First-principles data

formula; space group; system; method; remark; result
amorphous Ga₂O₃; -; "H atom (neighbours Ga at 1.60 Å (which has 4 O); nearest O at 2.52 and 2.60 Å) at interstitial H (charge -1; as H on metal; nearest metals Ga at 1.6 Å, Ga at 2.3 Å, Ga at 3.0 Å, Ga at 3.1 Å and Ga at 3.2 Å)"; r²SCAN; "such values missed their lab check, which had only other elements; a learned potential made the glass; usually not the lowest form at this charge"; "quadrupole coupling C_Q of ²H 0.071 MHz; field-gradient asymmetry η 0.09"
amorphous InGaZnO₄; -; "Ga atom (bonded to 5 O; 3.47 Å from the defect) at interstitial H (charge -1; as H on metal; nearest metals Zn at 1.6 Å, In at 1.9 Å, Zn at 2.5 Å, Ga at 3.5 Å and Ga at 3.5 Å)"; HSE06 on r2SCAN geometries; "such values missed their lab check; a learned potential made the glass; usually not the lowest form at this charge"; quadrupole coupling C_Q of ⁷¹Ga 20.1 MHz
amorphous In-Ga oxide (In:Ga = 2:1); -; "O atom (bonded to 4 In; 3.37 Å from the defect) at an O vacancy holding two H (charge +2; as one H on metal and a hydroxyl; the missing O was bonded to 2 In and 2 Ga; nearest metals Ga at 1.9 Å, In at 2.2 Å, In at 2.3 Å, Ga at 3.3 Å and Ga at 3.5 Å)"; LAK on r2SCAN geometries; "such values missed their lab check; a learned potential made the glass; the sign means little, as η is near 1"; quadrupole coupling C_Q of ¹⁷O 1.52 MHz
a-In-Zn-O (cation ratio In:Zn = 5:1); -; "In atom (bonded to 5 O; 2.94 Å from the defect) at interstitial H (charge -1; as a hydroxyl; nearest metals Zn at 2.5 Å, In at 2.7 Å, In at 2.9 Å, In at 2.9 Å and In at 3.1 Å)"; r²SCAN; "such values missed their lab check, which had only other elements; a learned potential made the glass; it may ionize in a larger cell; metals trap two of the electrons, and in HSE06 such forms are almost never as stable as charge +1; includes a lasting rearrangement of the glass"; "quadrupole coupling C_Q of ¹¹⁵In -215 MHz; field-gradient asymmetry η 0.09"
α-cristobalite SiO2(101) with 4.9 single silanols per nm²; -; "band of the bend of OH bonded to Hf (mixed with the Hf-O stretch of OH bonded to Hf; torsion of OH bonded to Si; the lower in wavenumber of 2 such; one mode per cell) at the reacting site before the step O-HfCl(OH)2* + H2O → O-Hf(OH)3* + HCl (earlier: HfCl4 binds at O-H and loses Cl as HCl, then H2O replaces the grafted group's Cl with OH, releasing HCl (twice)), 1.6 nm² cell"; r2SCAN+rVV10; -; share of the named motion in the band 59 %
cubic ordered Mg₀.₁₂₅Zn₀.₈₇₅Se; #216; substitutional Sn impurity at the Mg site, chemically ordered alloy; DD-RSH-CAM; -; "distance from the Sn atom to its nearest neighbour, Se (charge +2) 2.53 Å; displacement of the Sn atom from the lattice site (charge +2) 0.01 Å; distance from the Sn atom to its nearest neighbour, Se (charge 0) 2.75 Å; displacement of the Sn atom from the lattice site (charge 0) 0.70 Å"
a-In-Ga-O (cation ratio In:Ga = 1:1); -; "O atom (bonded to 2 In and 1 Ga; 2.74 Å from the defect) at interstitial H (charge +1; as a hydroxyl; nearest metals Ga at 2.4 Å, Ga at 2.4 Å, In at 2.8 Å, In at 2.9 Å and Ga at 3.0 Å)"; LAK on r2SCAN geometries; "such values missed their lab check; a learned potential made the glass; includes a lasting rearrangement of the glass"; quadrupole coupling C_Q of ¹⁷O 5.94 MHz
rhombohedral YOF; -; substitutional Ag impurity at the Y site; DD-RSH-CAM; "less sure for a partly filled d or f shell; a lower state may be missing; the carriers may be the host's own; a charge may not be stable; the host's gap may be too wide"; "transition level above valence band (-2/-4) 7.80 eV; transition level below conduction band (-2/-4) 0.72 eV"
gaseous RhCl2Br; -; name: bromodichlororhodium; G0W0@ωB97X-D3(BJ)//ωB97X-D3(BJ); "not checked against measurements; a ground state's spin is unsure"; "binding energy of occupied level 1 (counted from the highest, with levels of like energy grouped) 10.0 eV; binding energy of occupied level 2 (counted from the highest, with levels of like energy grouped) 10.1 eV; binding energy of occupied level 3 (counted from the highest, with levels of like energy grouped) 10.3 eV; binding energy of occupied level 4 (counted from the highest, with levels of like energy grouped) 11.1 eV; binding energy of occupied level 5 (counted from the highest, with levels of like energy grouped) 11.7 eV; binding energy of occupied level 6 (counted from the highest, with levels of like energy grouped) 12.0 eV"
diamond cubic Si; -; Pt–Sn defect pair (Pt_Si–Sn_Si), charge -1, spin 1/2, about C1 symmetry, nucleus: Si with 4 Si at 2.36 to 2.37 Å, 3.83 Å from the atom with the most spin, mean of 2 alike; PBEsol on HSE06 geometries; "not a gapped ground state in this method; sensitive to the k-mesh"; net spin on the atom (in its Voronoi cell) 0.018 electrons
polar orthorhombic (Pca21) ZrO2 with Eu on 12.5% of the cation sites and compensating vacancies on 3.12% of the O sites; -; stress-free, one quasi-random Zr28Eu4O62 cell, single domain, axis 1 the long one and 3 along the polarization as counted from fluorite; PBEsol; "not checked against measurements; a more distorted form of the stress-free polar phase is lower"; "piezoelectric constant d31 1.9 pm/V; piezoelectric constant d32 -2.8 pm/V; piezoelectric constant d15 0.6 pm/V; piezoelectric constant d24 13.7 pm/V"
heavily Si-doped InN (P6₃mc) at a doping level of 8.9×10²⁰ cm⁻³ (2.78% of In replaced); -; neutral dopants arranged periodically, fixed undoped r2SCAN cell, without spin-orbit interaction; LAK on r2SCAN geometries; not checked against measurements; "band velocity relative to the undoped band's (corrected for the array's band folding, at the Fermi surface) 0.99; spectral weight kept by the unfolded band (at the Fermi surface) 95 %; share of the band on Si (at the Fermi surface) 0.7 %; share of the band on the replaced atom before doping (at the Fermi surface) 1.1 %"
O-vacancy defect with NH added, near the a-Al₂O₃/a-InGaZnO₄ heterointerface; -; 0.4 Å deep in a-Al₂O₃, measured from interface 2; HSE06; "one site in one model; the passivant doesn't stay bonded at the defect; this method missed its lab check"; isotropic N-14 hyperfine coupling of the atom with the most spin (charge state +5) 40.9 MHz
(100) LiF surface; -; ligand transfer F* + Hacac → acac* + HF, which hands acac to a top Li atom (originally bonded to 5 F), 1.18 nm² surface cell; r2SCAN+rVV10; -; zero-point correction to the adsorption energy before reaction 0.01 eV
Nb adatom at a close-packed Rh(100) step; -; -; transition-state theory on RPBE with PBEsol's prefactor; the same calculation in r2SCAN+rVV10 missed its lab check on barriers; "rate per path of descending the step by a hop (25 °C) 2.3e-16 s⁻¹; rate per path of descending the step by a hop (100 °C) 9.8e-11 s⁻¹; rate per path of descending the step by a hop (250 °C) 0.00025 s⁻¹; rate per path of descending the step by a hop (400 °C) 0.89 s⁻¹"
Si-O bond breaking by HF(aq) in SiO₂ modeled as a Si(OH)F₂-OSiH₃ cluster; -; microsolvated by 4 extra waters, 1 mol/L etchant, associative route; ωB97M-V/SMD//B3LYP-D4; this method missed its lab check; "gas-phase electronic part of the Gibbs energy barrier at 25 °C 6.6 kJ/mol; continuum solvation part of the Gibbs energy barrier at 25 °C -35.0 kJ/mol; zero-point part of the Gibbs energy barrier at 25 °C 8.6 kJ/mol; thermal enthalpy part of the Gibbs energy barrier at 25 °C -2.3 kJ/mol; entropic (-TΔS) part of the Gibbs energy barrier at 25 °C 59.7 kJ/mol"
bare rutile GeO₂(110); -; ordered monolayer of the amine C8H19N (R-NH2 → RNH2*, R = octyl), 4.2 molecules/nm², 3 per cell; rev-vdW-DF2; "this kind of calculation missed its lab check; sensitive to the slab's thickness; not every molecule is bonded to the surface"; monolayer thickness (from the uncoated surface's top atom to the molecules', not counting H) 9.4 Å
clean (001)-oriented slab of monoclinic ZrO₂; -; etch step CH3Cl(g) → CH3 (on 1 O) + Cl (on 2 Zr) (CH3Cl breaking its C-Cl bond), 1.07 nm² surface cell; r2SCAN+rVV10; "not checked against measurements; the surface is metastable, as it has a lower form"; "activation barrier (from the adsorbed state) 1.78 eV; transition-state energy (relative to the separated reactants) 0.90 eV; reverse barrier 2.91 eV"
bare TiN(100); -; ordered monolayer of the carboxylic acid C8H8O2 (R-COOH → RCOO* + ½ H2, R = benzyl), 3.2 molecules per nm², 2 per cell; optB88-vdW on rev-vdW-DF2 geometries; "this kind of calculation missed its lab check; such changes were mostly too negative; noisy by about 0.05 eV"; change in work function on coating 0.30 eV
dissociation of adsorbed Ir(CH₂CHCH₂)₃ into adsorbed Ir(CH₂CHCH₂)₂(CH₂CCH₂) and H on CO-precovered Ir(111) (5.6 CO per nm²); -; surface cell area 1.61 nm²; rev-vdW-DF2; "this method missed its lab check on clean surfaces' barriers; the barrier may be too low, as DFT didn't follow the whole path"; activation barrier from the adsorbed reactant 0.63 eV
N vacancy with added Cl near the Al₂SiO₅/GaN(0001) interface; -; in the GaN, 1.5 Å away from interface 1 with Al₂SiO₅, gallium face (0001); HSE06; "one site in one model; the defect moves or rebonds away from this site; includes a wider rearrangement of the stack; not checked against measurements"; "binding energy (positive if bound) relative to a free Cl atom (charge +2 before and after) 1.95 eV; binding energy (positive if bound) relative to a free Cl atom (Fermi level at the VBM of GaN) -0.73 eV; binding energy (positive if bound) relative to a free Cl atom (Fermi level at mid-gap of GaN) 0.87 eV"
amorphous oxide with a metal composition of In:Ga:Zn = 1:4:1; -; "O atom (bonded to 2 Ga and 1 Zn; 2.65 Å from the defect) at an O vacancy (charge 0; the missing O was bonded to 2 Ga and 1 Zn; nearest metals Ga at 1.5 Å, Ga at 1.6 Å, Zn at 2.7 Å, Ga at 3.0 Å and Ga at 3.5 Å)"; r²SCAN; "not checked against measurements; a learned potential made the glass; with the core hole its sign may differ"; "initial-state O 1s binding-energy shift (relative to its element's mean in the defect-free film) 0.14 eV; initial-state O 1s binding-energy shift (relative to the same atom without the defect) 0.55 eV"
a-In-Ga-O (cation ratio In:Ga = 1:5); -; "Ga atom (bonded to 4 O; 2.33 Å from the defect) at interstitial H (charge +1; as a hydroxyl; nearest metals Ga at 2.3 Å, Ga at 2.5 Å, Ga at 2.6 Å, Ga at 2.7 Å and Ga at 2.9 Å)"; r²SCAN; "not checked against measurements; a learned potential made the glass; without the cell's charged background, about 0.2 eV higher per unit of positive charge; with the core hole its sign may differ"; "initial-state Ga 1s binding-energy shift (relative to its element's mean in the defect-free film) 0.30 eV; initial-state Ga 1s binding-energy shift (relative to the same atom without the defect) 0.28 eV"
amorphous oxide with a metal composition of In:Ga:Zn = 3:2:1; -; "In atom (neighbours O at 2.05, 2.07, 2.14, 2.16 and 2.28 Å; nearest metal Ga at 2.85 Å; 2.43 Å from the defect) at an O vacancy (charge +2; the missing O was bonded to 4 In; nearest metals In at 2.4 Å, In at 2.4 Å, In at 2.6 Å, In at 2.7 Å and Ga at 3.3 Å)"; HSE06 ΔSCF on r2SCAN geometries; "not checked against measurements; a learned potential made the glass; includes a lasting rearrangement of the glass; without the cell's charged background, about 0.2 eV higher per unit of positive charge"; core-level In 3d binding-energy shift (relative to its element's mean in the defect-free film) 0.45 eV
homogeneous gas-phase ligand metathesis RhF₆ + SiH₃N(CH₃)₂ → Rh(N(CH₃)₂)F₅ + SiH₃F; -; -; ωB97X-D3(BJ); spin-contaminated; "reaction entropy at 298 K and 1 bar 0.0 J/(mol K); zero-point contribution to the reaction enthalpy -5.2 kJ/mol"
hexagonal tantalum silicide (TaSi₂); #180; isolated [101̄0] nanowire with a diameter of 0.45 nm, made, 9 atoms/cell, cell formula Ta₃Si₆, 300 K, I ∥ wire axis; PBEsol + non-self-consistent spin-orbit coupling on rescaled r2SCAN geometries; "not checked against measurements; partly reconstructed from the ideal cut"; "ballistic conductance (Fermi level shifted by -0.2 eV) 0.903 G₀; ballistic conductance (Fermi level shifted by -0.1 eV) 1.90 G₀; ballistic conductance (Fermi level shifted by +0.1 eV) 1.58 G₀; ballistic conductance (Fermi level shifted by +0.2 eV) 1.15 G₀"
zinc-blende InP; F-43m; N on P's site next to a vacancy of P, charge 0, spin 1/2, about C1 symmetry, nucleus: In with 4 P at 2.56 to 2.57 Å, 4.27 Å from the atom with the most spin; r2SCAN on HSE06 geometries; "this charge is never the stable one; the isotropic part lacks core polarization; in a test radical the isotropic part was over 25% off the all-electron value"; "isotropic ¹¹⁵In hyperfine coupling a 104 MHz; axial ¹¹⁵In hyperfine coupling b (A∥ = a + 2b) 5.17 MHz"
4H-SiC(0001) slab with one OH adsorbed on every first-layer Si atom; -; band of the O-H stretch of hydrogen-bonded OH bonded to Si (3 modes per cell) at the reacting site before the step O-H* + SiMe3(NMe2) → O-SiMe3* + HNMe2, cell area 1.0 nm²; PBEsol; "not checked against measurements; an idealized termination"; infrared intensity (per cell, field normal to the surface) 27 km/mol
B4 ZnO; -; Al–Cu defect pair (Al_Zn–Cu_Zn), charge 0, C1 symmetry, local vibrational mode: the 6th highest of 7, in a phonon gap; r²SCAN; "its lab check passed, but had no case like this; the structure may be metastable in r2SCAN"; harmonic wavenumber 313 cm-1
Si(NHSiH₃)F₂-NHSiH₃ + N(CH₃)₄⁺/OH⁻ reaction in water (Si–N cleavage, silicon nitride cluster model); -; 3 additional explicit water molecules, 1 M preassociated etchant, associative pathway; ωB97M-V/C-PCM//B3LYP-D4; "this method missed its lab check; ωB97M-V's Si-N barriers are far below those from measured etch rates"; "Gibbs energy barrier at 25 °C (largest rise from the reactants or any minimum reached first) 54.2 kJ/mol; log10 of the Eyring rate per bond in s⁻¹ (25 °C, 1 mol/L of preassociated etchant) 3.3"
NbP; I41md; free-standing 1.09 nm thick (112) film, 10 atomic layers, unlike faces with the top one Nb-terminated, with 3.4 N atoms/nm² adsorbed in an ordered layer on the top face; r²SCAN; "this method missed its lab check on elements' work functions; magnetic here, unlike the bulk, perhaps spuriously"; work function (mean of the top and bottom faces) 4.48 eV
monoclinic HfO₂; -; Nb–Si defect pair (Nb_Hf–Si_Hf), ground-state configuration in each charge state; HSE06; "the supercell may bias an open shell's anisotropy; not checked against measurements"; "lowest principal value of the elastic dipole (positive if it expands the crystal) (charge -1, Fermi level at the valence band top) -20.2 eV; middle principal value of the elastic dipole (positive if it expands the crystal) (charge -1, Fermi level at the valence band top) -6.4 eV; highest principal value of the elastic dipole (positive if it expands the crystal) (charge -1, Fermi level at the valence band top) 1.6 eV"